Calculated properties

Calculations on Cs₂MoF₇ (space group C2/c, no. 15) with r2SCAN+U yield a net spin moment of 0.10 μB/atom.